Computed values

Compound; System; Functional; Remark; Formation energy of the final state from the neutral dangling bond and gas-phase H2O [eV]
As dangling bond bonded to three Ga in the HfO2/GaAs(110) interfacial region; 1.2 Å into the GaAs from interface 2, the lower (110) face of GaAs against HfO2, total charge 0, reaction: As• + H2O → As-OH + H; LC-ωPBE; "one path at one site in one model; the released atom ends up bonded, not free; an end point may not be fully relaxed; the end is hardly a minimum; not checked against measurements"; 1.90
germanium dangling bond with three silicon neighbors near the interface between SiO2 and relaxed Si0.75Ge0.25(001); 0.5 Å into the Si0.75Ge0.25 from interface 2, total charge 0, reaction: Ge• + H2O → Ge-OH + H; r2SCAN+rVV10; "one path at one site in one model; the released atom ends up bonded, not free; an end point may not be fully relaxed; the products have a lower arrangement; not checked against measurements"; 0.82